| Compound | System | Theory | Remark | Mean optical permittivity |
|---|---|---|---|---|
| Hf0.5Zr0.5O2 with the monoclinic P21/c structure and 18.8% cationic substitution by Ge | fully relaxed, single Hf13Zr13Ge6O64 SQS | DFT-PBEsol | not checked against measurements | 5.04 |